Calculated properties

PBEsol slabs in finite fields run on Pt on BO2-terminated BaZrO3 under −0.5% strain with Ca and Ti in the oxide surface region and Ru as the first metal layer finished: capacitor's equivalent oxide thickness = 1.08 Å